DFT results

DFT (r2SCAN) predicts that the nitrogen–nitrogen complex (N_i–N_i) in monoclinic HfO2 (P21/c, #14) (charge +4, Ci symmetry, local vibrational mode: the 2nd highest of 5, shared by the defect's N and N) (remark: its lab check passed, but had no case like this) has a mode frequency (harmonic) of 984 cm⁻¹ and a harmonic LVM frequency (defect nitrogen pair as ¹⁵N¹⁵N instead of ¹⁴N¹⁴N) of 963 cm⁻¹.
r2SCAN+rVV10 predicts that a gain peak (mostly the symmetric Si-H stretch of SiH3 bonded to Si) in the infrared difference spectrum (after less before, reacting groups only, field normal to the surface, 20 cm-1 line width) of the step SiH3Cl(g) → SiH3* + Cl* (at two bonded surface atoms (bare Si and bare Si)) on otherwise hydrogen-covered silicon (110) face (1.3 nm² per periodic cell) (remark: the product may have lower forms) has a harmonic normal-mode frequency of 2201 cm⁻¹.